hexagonal ZrTiSn [No. 189] | r2SCAN+SOC | N(E) within ~0.2 eV of EF 0.614 states/eV per atom